First-principles data

- iridium pernitride (P21/c, no. 14): r²SCAN electron effective mass along a direction 11° from the reciprocal axis c* 0.85 mₑ, effective mass m_n* for electrons 11° away from the a axis 1.6 mₑ, b-axis electron effective mass 9.6 mₑ
- TbTiSi (terbium titanium silicide) (P4/nmm, no. 129): r²SCAN average Bader volume of Tb 19.4 Å3, average Bader volume of Ti 13.6 Å3, average Bader volume of Si 29.4 Å3
- Sn5(PO4)6 (R-3, no. 148): r²SCAN average Sn Bader charge 2.54 e, average P Bader charge 3.91 e, average O Bader charge -1.51 e
- C5H13ClN2O2 (P21, no. 4): r²SCAN+rVV10 bulk modulus B_0 23 GPa
- Y8AsP3S4 (R-3m, no. 166): r²SCAN (remark: metallic, and in good metals electrons carry most of the heat) ratio of bulk to shear moduli (K/G) 1.48, longitudinal speed of sound 6.07 km s⁻¹, transverse wave speed c_T 3.62 km s⁻¹, average speed of sound 4.01 km s⁻¹, Debye temperature (Θ_D) 424 K, minimum lattice thermal conductivity 0.93 W m-1 K-1
- CaYPd2In4 intermetallic (Amm2, no. 38): r²SCAN free-carrier plasma frequency 4.22 eV, RMS Fermi velocity 6.02 ×10⁵ m/s, product of electrical resistivity ρ and carrier mean free path λ 17.6 ×10⁻¹⁶ Ω m², minimum plasma frequency 3.96 eV, max. plasma freq. 4.55 eV, electrical resistivity times electron mean free path (ρ·λ) for transport along the best axis 15.4 ×10⁻¹⁶ Ω m²
- Tl3Tb2YS6 (C2/m): r²SCAN+rVV10 m_e* 1.00 mₑ
- TaNi4Pd (F-43m): r²SCAN spontaneous magnetization 0.11 T, spin polarization at the Fermi level -11 %